{"compound": "Fe₅Ni₂", "space_group": "No. 12", "method": "DFT-PBE", "magnetic moment per atom [μB per atom]": 2.01}
{"compound": "SrNi₂As₂", "space_group": "No. 139", "method": "DFT-PBEsol", "density of states within about 0.2 eV of the Fermi energy [states/eV per atom]": 0.533, "intraband plasma frequency ωp (isotropic average) [eV]": 4.566, "Drude ħω_p (ab-plane component) [eV]": 4.268, "Drude plasma frequency for light polarized along c [eV]": 5.111, "direction-averaged ρλ [10⁻¹⁶ Ω m²]": 12.83, "product of resistivity and electron mean free path in the ab plane [10⁻¹⁶ Ω m²]": 13.87}
{"compound": "HgCd2Te3", "space_group": "P3m1", "method": "PET-OMat-S (machine-learned potential)", "C44 [GPa]": 11.33, "Poisson's ratio (Voigt–Reuss–Hill average)": 0.327, "longitudinal acoustic velocity (polycrystalline average) [km s⁻¹]": 2.888, "shear sound speed (polycrystalline) [km s⁻¹]": 1.463, "θD from the mean sound velocity [K]": 147.1}
{"compound": "Ni3Sn2Sb2", "space_group": "Cm", "method": "DFT (LDA)", "lattice parameter a [Å]": 12.04, "lattice parameter b [Å]": 3.991, "c-axis length [Å]": 5.206, "density [g/cm³]": 8.977, "⟨dNN⟩ [Å]": 2.545, "lattice angle β of the conventional cell [°]": 103.6}